First-principles data

At the HSE06 on r2SCAN geometries level, an O atom (bonded to 1 Ga and 2 Zn at 1.84 to 1.95 Å) in amorphous gallium-zinc oxide (1:2 Ga:Zn) (sample 7, generated by quenching, no defect introduced) (remark: such values missed their lab check; a learned potential made the glass) shows a C_Q(¹⁷O) of 4.29 MHz.
At the r²SCAN level, the recoil ejection of N from the surface of clean Cu(110) surface after addition of 11.2 N/nm² (outermost surface N, 4-fold coordinated to Cu, kicked straight out along the normal, lateral cell area 0.72 nm², 0 K) shows a mean length of its N-Cu bonds to the surface before the kick of 1.82 Å, a Bader partial charge on the recoil nitrogen atom before it is kicked of -1.11 e and an avg. Bader charge (bonded Cu neighbors, pre-kick) of 0.51 e.
According to r2SCAN+rVV10, the reaction C-C + HBr → C-Br + H-C of one molecule with one C-C bond in amorphous C₉₆H₅₄ (a-C:H, [H] = 36 at.%) (at a representative 1.57 Å bond whose attacked C binds 1 H and 3 C and whose leaving C binds 4 C at 98°, 104° and 121° to the bond) (remark: the glass is a bond-switching model; the product is barely a minimum) has a ZPE correction to ΔE_rxn (relative to the separated gas molecule and glass) of 0.19 eV.
According to PBEsol on HSE06 geometries, a pair made of a C substitutional on O and Cu in an interstitial position in quartz (silicon dioxide) [No. 154] (charge +2, spin 1/2, about C1 symmetry, nucleus: C with 2 Si at 1.84 to 1.85 Å and 1 Cu at 2.11 Å, part of the defect and with the most spin) (remark: may be spin-contaminated) has a carbon-13 contact hyperfine coupling of 100 MHz, a b(¹³C) (where A∥ = a + 2b) of -39.3 MHz and a spin-up minus spin-down electron count in the atom's Voronoi cell of 0.858 electrons.
At the PBEsol + Landauer transport level, Mo at the (112̄1)[11̄00] symmetric tilt boundary in hexagonal close-packed Ru (substitutional solute on the Ru site, 4.77 atoms nm⁻²) (remark: the same calculation in r2SCAN missed its lab check on pure metals' clean boundaries; may not be converged) shows an additional specific resistance due to the solute of 0.083 fΩ m², an AR of 0.480 fΩ m², an average reflection probability R of 42.9 % and a Landauer conductance per unit area of 0.8930 ×10¹⁵ S/m².
At the DD-r2SCAN level, a Mg substitutional on Sn in tetragonal rutile stannic oxide (spin-polarized, total moment 2 μB at charge state 0 and 1 μB at charge state -1) (remark: the carrier changes its orbital on the way; from an extrapolated curve; such barriers missed their lab check, and real ones can be far lower) shows a classical barrier for electron capture at charge state 0 (configuration-coordinate diagram) of 0.17 eV and a classical h⁺ capture barrier (CCD curve crossing, q_initial = -1) of 0.03 eV.
At the r²SCAN level, an O atom (bonded to 2 In and 2 Ga; 3.44 Å from the defect) at an O vacancy holding one H (charge -1; as H on metal; the missing O was bonded to 3 In and 1 Ga; nearest metals In at 1.9 Å, Ga at 2.1 Å, In at 2.1 Å, In at 2.6 Å and In at 3.3 Å) in amorphous indium-gallium oxide (2:1 In:Ga) (remark: such values missed their lab check; a learned potential made the glass; the structure isn't a minimum in HSE06; it may ionize in a larger cell; metals trap two of the electrons, and in HSE06 such forms are almost never as stable as charge +1) shows a C_Q(¹⁷O) of 4.99 MHz and a quadrupolar asymmetry parameter ηQ of 0.47.
According to ωB97M-V/SMD//B3LYP-D4, the aqueous etch step in which acid hydrolysis with H₃O⁺ breaks the Si-N bond of SiF₂-NH in silicon nitride modeled as the ring cluster SiF₂NH(SiH₂NH)₃ (3 additional explicit H₂O, etchant at 1 mol L⁻¹, associative reaction path) (remark: this method missed its lab check) has a ΔGRC relative to isolated reactants (T = 25 °C) of 34.7 kJ mol⁻¹, a first transition-state free energy referenced to the reactants at infinite separation (silicon–oxygen bond formation, 25 °C) of 52.9 kJ mol⁻¹, a relative Gibbs energy of intermediate 1 (adduct, 25 °C, separated reactants = 0) of 19.2 kJ mol⁻¹, a G(INT2, adduct) − G(separated reactants) at 25 °C of 9.9 kJ mol⁻¹, a Gibbs energy ΔG of the Si–N bond-breaking transition state TS3 at 25 °C referenced to infinitely separated reactants of 25.1 kJ mol⁻¹ and a relative free energy of the product complex (PC) at 25 °C, with the sum of the isolated reactants set to zero of -47.4 kJ mol⁻¹.
At the r²SCAN level, Li solute in NbC (niobium(IV) carbide) [No. 225] (rich limits from the elemental reference phases or the onset of spontaneous vacancy formation, neglecting secondary compound phases) (remark: not checked against measurements; this route is in doubt) shows a Nb-rich equilibrium activation enthalpy of interstitial diffusion, with its most stable site as the zero of energy of 4.79 eV and a C-rich equilibrium activation enthalpy of interstitial diffusion, with its most stable site as the zero of energy of 4.86 eV.
At the HSE06 (partly with r2SCAN force constants) + T-matrix and Boltzmann transport level, Sc on C's site in 4H-SiC [P63mc] (4H polytype, hexagonal (h) C site, charge +3, 2 unpaired electrons, Sc relaxed off the site, like an interstitial beside a vacancy, no free-carrier scattering, 1e20 defects/cm³, averaged over directions) (remark: the same calculation in r2SCAN missed its lab check on dopants that give free carriers; leaves out scattering by the defect's spin or reorientation; from a small supercell, whose images affect the defect strongly) shows a lattice thermal conductivity at 300 K with defect scattering from the mass difference only of 297 W/m-K.
At the r2SCAN+rVV10 level, the etch step F(g) → F (on its neighbour Ge), with the surface's Ge-Ge parted (the first reaction of F• near the Ge-Ge chain bond of (*Ge)(*GeF)2GeF) on Ge(110), with one F on each top Ge atom (1.36 nm² cell) (remark: this method missed its lab check on barriers; another bond may react more easily; no saddle was found; semilocal DFT tends to lower or remove radicals' barriers) shows an activation energy referenced to the starting configuration of the path of 0.00 eV.
At the PBE0-D3(BJ) on r2SCAN+rVV10 geometries level, one He atom in amorphous SiOₓ with x = 1.75 (modelled as Si40O70) (remark: not checked against measurements; the glass is a bond-switching model; in some cells a structure isn't fully relaxed) shows a median over 5 cells of the minimum solution energy (relative to the free gas, negative if bound) of -0.06 eV.
According to ωB97X-D3(BJ), the gas-phase TS for protolytic formation of Nb(CH₃O)₂Cl₃ from Nb(CH₃O)Cl₄ and CH₃OH with release of HCl (reaction path with spin multiplicity 1) has a Nb···Cl separation in the bond undergoing cleavage of 2.79 Å, a Mayer bond order of the breaking Nb–Cl bond of 0.45, a H···O separation in the bond undergoing cleavage of 1.43 Å, a Mayer bond order of the breaking H–O bond of 0.20, a length of the forming Nb–O bond of 1.98 Å and a forming-bond Nb-O Mayer BO of 0.75.
At the harmonic transition-state theory on r2SCAN+rVV10//rev-vdW-DF2 level, the reaction SiH4* → SiH3* + H* on Ni-terminated δ-Ni2Si(100) (axes b < a < c) precovered with 2.9 PF3 per nm² (1.05 nm² cell) (remark: the same calculation in rev-vdW-DF2 missed its lab check on clean surfaces' barriers) shows a log10 of the forward rate constant in s⁻¹ at 200 °C of 13.0, a log10 of the forward rate constant in s⁻¹ at 300 °C of 13.1, a log10 of the forward rate constant in s⁻¹ at 400 °C of 13.1 and a log₁₀ of the reaction probability per gas-surface collision at 300 °C, without blocking by the layer of 0.0.
According to r²SCAN, an isolated 2.95 nm thick (001) slab of NbAs (niobium monoarsenide) [No. 109] (20 atomic planes, top and bottom surfaces differ, upper one terminated by Nb) (remark: magnetic here, unlike the bulk, perhaps spuriously) has a relaxed d_1,2 (top layer = 1) of 0.761 Å, a relaxed d_2,3 (top layer = 1) of 2.010 Å and a relaxed d_3,4 (top layer = 1) of 0.979 Å.
At the PBE0-D3(BJ)/SMD//B3LYP-D4 level, the aqueous cleavage of the Si-H bond of Si(SiH3)2(OH)-H (a cluster model of silicon) by OH⁻ (3 further explicit waters, etchant at 1 mol/L, associative path) (remark: this method missed its lab check; no saddle was found, so a constrained structure stands in for it) shows a first transition-state free energy referenced to the reactants at infinite separation (silicon–oxygen bond formation, 25 °C) of 35.7 kJ mol⁻¹ and a G_rel(TS2) at 25 °C (Si–H bond rupture, isolated reactants = 0) of 39.5 kJ mol⁻¹.